{"compound": "cubic RuAl", "space_group": "#221", "system": "uniaxial tension along [111] superimposed on a constant hydrostatic pressure of 8 GPa, other stress components relaxed, stress and strain relative to the hydrostatic state", "method": "r2SCAN", "remark": "run without spin, though a magnetic state lies lower at the highest stress", "true axial stress σ_t under 1% tensile strain [GPa]": 3.57, "true axial stress σ_t under 2.5% tensile strain [GPa]": 8.34, "true axial stress σ_t under 5% tensile strain [GPa]": 15.0, "true axial stress σ_t under 7.5% tensile strain [GPa]": 20.1, "true axial stress σ_t under 10% tensile strain [GPa]": 23.9, "true axial stress σ_t under 12.5% tensile strain [GPa]": 26.4}
{"compound": "two-atom system of uncharged C and As in free space", "system": "head-on impact, CM-frame energies, lowest electronic state obtained", "method": "scalar-relativistic Hartree-Fock", "remark": "not checked against measurements", "distance of closest approach r_0 at E = 1 eV [Å]": 1.401, "distance of closest approach r_0 at E = 3 eV [Å]": 1.334, "distance of closest approach r_0 at E = 10 eV [Å]": 1.200, "distance of closest approach r_0 at E = 30 eV [Å]": 1.024, "distance of closest approach r_0 at E = 100 eV [Å]": 0.777, "distance of closest approach r_0 at E = 300 eV [Å]": 0.557}
{"compound": "gaseous YF", "system": "name: yttrium monofluoride", "method": "B2GP-PLYP-D3(BJ)//ωB97X-D3(BJ)", "remark": "not checked against measurements", "vertical ionization potential [eV]": 6.61}
{"compound": "α-cristobalite SiO₂ (101) with silanol number α_OH = 4.9 nm⁻² (single silanols)", "system": "N atom (in C8H23HfN4; bonded to N, 2 C and Hf) of the adsorbed product of the step O-Hf(NEtMe)3* + Me2NNH2 → O-Hf(NEtMe)2(NHNMe2)* + HNEtMe (earlier: Hf(NEtMe)4 binds at O-H and loses NEtMe as HNEtMe), adsorption density 0.61 nm⁻²", "method": "PBEsol ΔSCF on r²SCAN+rVV10 geometries", "remark": "not checked against measurements; the product may have lower forms", "core-level N 1s binding-energy shift (relative to N bonded to N and 2 C in gaseous Me2NNH2) [eV]": 0.22}
{"compound": "HfF₄(100) with one added HfF₄ unit", "system": "reaction Hf(acac)3* + F* → HfF(acac)3(g) at the added Hf atom (originally bonded to 6 F), lateral cell area of 1.52 nm²", "method": "HSE06-D3(BJ)//r²SCAN+rVV10", "remark": "not checked against measurements; a state may be metastable; crowded by its periodic images", "energy required for desorption of the etch product [eV]": 3.44}
{"compound": "orthorhombic Lu₂Ni₂Al", "space_group": "#71", "system": "relaxed using the r2SCAN functional, a the shortest axis and c the longest", "method": "r²SCAN with spin–orbit coupling + Boltzmann transport with a constant mean free path", "remark": "not checked against measurements", "transverse Lorentz-force magnetoresistance Δρ/ρ (mean over three axes, B × MFP = 100 T nm) [%]": 1.6, "transverse Lorentz-force magnetoresistance Δρ/ρ (mean over three axes, B × MFP = 1000 T nm) [%]": 41, "three-axis-averaged longitudinal orbital magnetoresistance at Bλ = 100 T·nm [%]": 0.79, "three-axis-averaged longitudinal orbital magnetoresistance at Bλ = 1000 T·nm [%]": 19}
{"compound": "bare (110) face of tungsten", "system": "Mo(C6H6)2 adsorbed on a full inhibitor layer of bis(dimethylamino)dimethylsilane (bound by SiMe2(NMe2)2 → SiC4H12N* + C2H6N*; 1.3 per nm²), less one molecule per cell,, lateral cell area: 1.48 nm²", "method": "transition-state theory on r²SCAN+rVV10", "remark": "not checked against measurements; a structure isn't fully relaxed; with estimated vibrations", "Arrhenius activation energy of molecular desorption at 250 °C [eV]": 4.41, "log10(A_des / s⁻¹) for molecular desorption at 250 °C": 17.6, "log10 of the rate coefficient for molecular desorption in s⁻¹ at 150 °C": -35.0, "log10 of the rate coefficient for molecular desorption in s⁻¹ at 250 °C": -24.9, "log10 of the rate coefficient for molecular desorption in s⁻¹ at 350 °C": -18.1}
{"compound": "SiH₄ on fluorinated monoclinic HfO₂(-111) with 18.3 F/nm²", "system": "molecularly adsorbed at 0.76 per nm²", "method": "RPA@PBEsol//r²SCAN+rVV10", "remark": "not checked against measurements; the surface is metastable, as it has a lower form", "adsorption energy, defined as E(adsorbate/surface) − E(surface) − E(free adsorbate) [eV]": -0.22}